First-principles data

HISS run on (010) LiFeAl2O6 surface (No. 12), 4.2-Å-thick slab (remark: not the ground state) finished: EA = 5.0 eV
DFT (PBEsol) run on (11-20) RaCa2As2 surface (No. 164), 4.9-Å-thick slab finished: EA = 2.3 eV
TASK run on ceria (CeO2) (No. 225), (111) face, 6.2-Å-thick slab finished: EA = 3.9 eV [measured: CeO2 (Fm-3m): electron affinity 4 eV (from conduction band minimum versus vacuum)]
DFT (PBEsol) run on BaInTaO5, (110)-cut slab, thickness t ≈ 11 Å (ordered-cell indices) finished: EA = 2.8 eV
hybrid DFT (HSE06) run on (100) AgZnVO4 surface (No. 82), 5.1-Å-thick slab finished: EA = 3.9 eV
r²SCAN+D3(BJ) run on SrS2O6 (No. 146), two-dimensional structure, 3 ML (remark: doubtful) finished: EA = 2.1 eV
N12-SX run on (010) LiLa2O3H surface (No. 71), 3.7-Å-thick slab finished: EA = 1.0 eV
DFT (PBEsol) run on (010) SrI2 surface (No. 61), 15.2-Å-thick slab finished: EA = 2.8 eV
r²SCAN+rVV10+SOC run on (11-20) Pb2SnSTe2 surface (No. 156), 4.4-Å-thick slab finished: EA = 3.7 eV
hybrid DFT (HSE06) run on CeH2P2O6, two-dimensional structure finished: EA = 4.4 eV
hybrid DFT (HSE06) run on (010) CaMnF6 surface (No. 12), 5.7-Å-thick slab finished: EA = 5.2 eV
PBEsol+D3(BJ) run on (010) K2HSBr surface (No. 11), 14.4-Å-thick slab finished: EA = 1.9 eV
hybrid DFT (HSE06) run on CrSCl (No. 156), two-dimensional structure, 2 ML (remark: doubtful) finished: EA = 5.4 eV
r²SCAN+rVV10 run on (110) Cs2CrF6 surface (No. 225), 6.3-Å-thick slab finished: EA = 5.6 eV
HSE12 run on (010) Ba3WO6 surface (No. 12), 6.1-Å-thick slab finished: EA = 1.4 eV
DFT (r2SCAN) run on GeO, Al substituting for Ge in a sheet, 25% Al (remark: doubtful) finished: EA = 3.1 eV
mBEEF run on (100) Ba2CdB2O6 surface (No. 12), 4.2-Å-thick slab finished: EA = 1.6 eV
rev-vdW-DF2 run on LiBa2AgP2 (P-6m2), (11-20) surface, 8.9 Å film finished: EA = 2.7 eV
DFT (r2SCAN) run on Ba2HgPSb (P21/m), (010) surface, 11.7 Å film finished: EA = 3.0 eV
HSE12 run on (110) K2YO6I surface (No. 225), 11.6-Å-thick slab finished: EA = 2.9 eV
MVS run on (110) B2CS surface (No. 122), 5.8-Å-thick slab finished: EA = 4.0 eV
DFT (r2SCAN) run on (100) RbKMgH4 surface (No. 107), 4.1-Å-thick slab finished: EA = 0.4 eV
r²SCAN+D3(BJ) run on MgCd2ZnSe4 (P3m1), (11-20) surface, 6.3 Å film finished: EA = 3.7 eV
DFT (r2SCAN) run on InGaBP3 (Cm), (010) surface, 3.7 Å film finished: EA = 3.7 eV